ZnB3O4(OH)3 (P21/c) | r²SCAN | shear modulus μ 34.5 GPa | Young's modulus E 87.8 GPa | Poisson ratio 0.27 | density 2.88 g/cm^3 | hydrostatic bulk modulus 58.8 GPa | Ranganathan–Ostoja-Starzewski anisotropy index 0.58
SrCrCuAs₂ (I4̄m2) | r²SCAN | heat of formation -0.7 eV per atom